Ti3B4 in Immm, orthorhombic / r2SCAN+SOC (remark: not checked against measurements) / G/A (ballistic) across (001): 0.404 ×10¹⁵ S/m² / G/A (ballistic) across (100): 0.723 ×10¹⁵ S/m² / G/A (ballistic) across (010): 0.417 ×10¹⁵ S/m² / G/A (ballistic) across (110): 0.616 ×10¹⁵ S/m² / G/A (ballistic) across (101): 0.712 ×10¹⁵ S/m² / G/A (ballistic) across (011): 0.421 ×10¹⁵ S/m²